Calculated properties

Calculations on tetragonal copper molybdenum telluride Cu2MoTe4 in No. 121 with rev-vdW-DF2 yield a formation enthalpy of -0.06 eV/atom.

Calculations on tetragonal strontium niobium oxide SrNbO3 in No. 140 with r2SCAN yield a magnetization M of 0.00 μB per atom.